DFT results

Ce2I3Br2 (space group C2/m, no. 12) | r2SCAN+U | E_f: -1.9 eV atom⁻¹
Ba2Mn2Sb2O (space group P6_3/mmc, no. 194) | r2SCAN+rVV10 | B/G: 1.63 | longitudinal acoustic velocity: 3.99 km/s | speed of sound (transverse waves): 2.32 km/s | average sound speed v_avg: 2.57 km/s | TD: 255 K | minimum phonon thermal conductivity: 0.53 W m⁻¹ K⁻¹
Nb12In3Sb (space group Pmmm, no. 47), 121Sb Mössbauer effect | DFT-r2SCAN | Sb isomer shift relative to InSb: 3.19 mm/s | quadrupole coupling eQV_zz at the Sb site: -0.23 mm/s | zz component of the Sb electric-field-gradient tensor in its principal axis system: 0.53 ×10²¹ V/m² | electric field gradient asymmetry η at the antimony nucleus: 0.54
C10H9NO3 (space group P-1, no. 2) | r2SCAN+rVV10 shifted to the HSE06 gap | lowest photon energy with direct absorption coefficient α_dir ≥ 1 μm⁻¹: 4.84 eV | theoretical excess of the optical onset over the energy gap: 0.04 eV | lowest photon energy with direct absorption coefficient α_dir ≥ 10 μm⁻¹: 4.85 eV | direct absorption coefficient at 589 nm: 0.00 per μm | theoretical maximum power conversion efficiency of a 0.5 μm thick solar cell from direct absorption: 0.0 %
Mn3CoP4 (space group Pm, no. 6) | DFT-r2SCAN | N(EF): 0.23 per eV per atom
YCuZnSi2 (space group I-4m2, no. 119) | DFT-r2SCAN | ε2^inter(0.5 eV): 70 | ε2^inter(0.75 eV): 41 | ε2^inter(1 eV): 25 | ε2^inter(1.25 eV): 25 | ε2^inter(1.5 eV): 23 | ε2^inter(2 eV): 18
BaCaPt4 (space group F-43m, no. 216) | DFT-r2SCAN | ε2^inter(3 eV): 11 | ε2^inter(5 eV): 6.5
LaScPd2Ga2 (space group P-3m1) | DFT-r2SCAN | bulk modulus B0: 94 GPa